Calculated properties

SiO2(101) (α-cristobalite, 4.9 single silanols/nm²), reaction O-H* + SiMe3(NHSiMe3) + MeNH2 → O-SiMe3* + SiMe3(NH2) + MeNH2 (first ligand exchange), 1.63 nm² cell
functional: r²SCAN+rVV10
zero-point correction to the co-adsorption energy of both molecules before reaction: 0.03 eV
zero-point contribution to the reaction energy, with reactants and products each at infinite separation: 0.01 eV